Computed values

* orthorhombic As2SeY3 (Immm, no. 71): r2SCAN permittivity at 633 nm (ε1) 7.8, permittivity at 633 nm (ε2) 3.3
* NbCrIr6 (P-6m2): r2SCAN states at the Fermi level per eV per atom of its element (Nb 4d) 0.20, states at the Fermi level per eV per atom of its element (Cr 3d) 0.97, states at the Fermi level per eV per atom of its element (Ir 5d) 0.53
* Zr2Mo3Co (P63/mmc): r2SCAN plasma frequency 2.92 eV, rms Fermi velocity 2.61 ×10⁵ m/s, resistivity times mean free path 16.1 ×10⁻¹⁶ Ω m², lowest plasma frequency 2.37 eV, highest plasma frequency 3.15 eV, resistivity times mean free path along best axis 13.9 ×10⁻¹⁶ Ω m²
* green phase BaCuDy2O5: r2SCAN+U (remark: 4f levels left out) energy above hull 0.0 meV/atom, density 8.20 g/cm³, net moment without 4f moments 0.00 μB per formula unit
* rhombohedral O12PuSc6 (R-3, no. 148): r2SCAN net magnetic moment 0.11 μB/atom
* SrSn2Cl6·5H2O (C2/c): r2SCAN+rVV10 shear modulus 10.9 GPa, Young's modulus 27.9 GPa, Poisson ratio 0.28, density 2.95 g/cm³, hydrostatic bulk modulus 20.5 GPa, universal anisotropy index 0.31
* GaTaSe2 (P-6m2): r2SCAN mean Bader basin volume (Ga) 26.9 Å³, mean Bader basin volume (Ta) 14.0 Å³, mean Bader basin volume (Se) 25.1 Å³
* monoclinic Au2IrSn4 (C2/m, no. 12): r2SCAN states at the Fermi level 0.37 per eV per atom
* TiNi2Ga5 (I4/mmm): r2SCAN interband ε2 (0.5 eV) 33, interband ε2 (0.75 eV) 35, interband ε2 (1 eV) 33, interband ε2 (1.25 eV) 31, interband ε2 (1.5 eV) 32, interband ε2 (2 eV) 28
* tetragonal Au5GaZn4 (P4/mmm, no. 123): r2SCAN unscreened plasma energy of free electrons 8.10 eV, least unscreened plasma energy over polarisations 7.87 eV, lowest plasmon 11.70 eV, plasmonic quality −ε1/ε2 at 633 nm 0.94, sunlight absorbed by an opaque piece 19 %, daylight through a 10 nm film 20 %
* cubic IrNbRhZn (F-43m, no. 216): r2SCAN magnetisation 0.14 T, spin polarisation at Fermi level -1 %
* monoclinic CuY3Zn3 (C2/m, no. 12): r2SCAN mean Bader basin volume (Y) 18.2 Å³, mean Bader basin volume (Cu) 20.0 Å³, mean Bader basin volume (Zn) 25.1 Å³
* hexagonal AlBBaF2O3 (P-62c, no. 190): r2SCAN shifted to the HSE06 gap refractive index at long wavelengths 1.62, electronic permittivity 2.61, refractive index at 589 nm 1.63, birefringence at long wavelengths 0.031, birefringence at 589 nm 0.032, Abbe number 83
* rhombohedral Na6O6Po (R-3, no. 148): r2SCAN electron mass (in the ab plane) 0.52 m_e, electron mass (along c) 0.44 m_e
* tetragonal Cs4HfSe4 (I-42m, no. 121): r2SCAN+rVV10 quadrupole coupling size (Hf) 100 MHz, highest NQR line (Hf) 21.5 MHz, field gradient Vzz (Se) 0.34 ×10²¹ V/m², field gradient's asymmetry (Se) 0.78
* Ag2ReF7 (C2/c): r2SCAN sizes of spin moments (with spin-orbit coupling, Re) 0.95 μB